Computed values

At the HSE06 level, the (Mg_C + V_C) complex in diamond (C) (charge -3, spin 1/2, about Ci symmetry, nucleus: C with 4 C at 1.53 to 1.55 Å, 2.42 Å from the atom with the most spin, mean of 4 alike) shows a principal ¹³C hyperfine value (smallest in size) of 7.10 MHz, a principal ¹³C hyperfine value (middle in size) of 7.19 MHz, a principal ¹³C hyperfine value (largest in size) of 12.2 MHz and a core-polarization part of the isotropic ¹³C hyperfine coupling of -1.58 MHz. According to HSE06, C on Si's site next to C on Si's site in 3C-SiC (F-43m) (3C polytype, charge +1, spin 1/2, about Cs symmetry, nucleus: C with 3 C at 1.52 to 1.53 Å, part of the defect, 2.69 Å from the atom with the most spin) has a principal ¹³C hyperfine value (smallest in size) of 4.08 MHz, a principal ¹³C hyperfine value (middle in size) of 8.84 MHz, a principal ¹³C hyperfine value (largest in size) of 8.87 MHz and a core-polarization part of the isotropic ¹³C hyperfine coupling of 3.50 MHz.